MnTiVSe4 in P1, No. 1
functional: HISS
computed widest gap near the Fermi level: 1.284 eV
computed gap between filled and empty levels: 1.284 eV
largest spin moment on one atom: 4.589 μB

Cd6SSe2Te3 in Pmm2, No. 25, neutral Te-on-Cd antisite defect (site 1 of 4), 24-atom cell
functional: r2SCAN+D3(BJ)
remark: doubtful: the moment doesn't fit the electron count, so bands are partly filled on this k-mesh
net spin moment of the cell: 0.666 μB
largest spin moment on one atom: 0.217 μB

CrPd14Te in P4/mmm, No. 123, neutral Pd-site vacancy (site 5 of 5), 32-atom cell
functional: SOGGA
density of states within about 0.4 eV of the Fermi level: 1.217 states/eV per atom
spin polarisation near the Fermi level: 18.71 %
net spin moment of the cell: 5.194 μB
largest spin moment on one atom: 2.967 μB

Ba2SrCaTe4 in P2/m, No. 10
functional: TM
computed band gap: 1.52 eV

AgCuPS4 in I-4, No. 82, As substituting for P, 1 in 5
functional: r2SCAN+D3(BJ)-ATM
density of states within about 0.4 eV of the Fermi level: 0.567 states/eV per atom

Nb5Mo in P4/mmm, No. 123
functional: SOGGA
density of states within about 0.2 eV of the Fermi level: 1.186 states/eV per atom

FeRu3Al12 in Amm2, No. 38
functional: r2SCAN
onset of strong absorption (10 per μm): 1.136 eV
reflectance at 589 nm: 44.07 %
refractive index at 589 nm: 4.392
extinction coefficient at 589 nm: 1.528
refractive index at 193 nm: 1.409
extinction coefficient at 193 nm: 2.621

YSc2In3N6 in P4/mmm, No. 123, neutral In-site vacancy (site 1 of 2), 48-atom cell
functional: PBEsol
remark: doubtful: the moment doesn't fit the electron count, so bands are partly filled on this k-mesh
computed gap between filled and empty levels: 0.000 eV